Computed values

We ran GGA-PBEsol on orthorhombic HfMoGe (001) in Pnma (4.1 Å film) and found that its surface energy σ is 2.40 J/m².
When B at the Al position in B8 AlAs (1 in 18) is calculated with HSE, the near-Fermi-level density of states (DOS, window half-width ≈ 0.4 eV) is 0.171 states/eV per atom.